At the BEEF-vdW level, Nb2CSe2 in R-3m, #166 shows a density of states within about 0.2 eV of the Fermi energy of 0.226 states/eV per atom. According to r²SCAN, Ba2CdSeO6 in Fm-3m, #225 has a lowest optical-branch frequency at the BZ center (negative for an imaginary mode) of 72.78 cm⁻¹.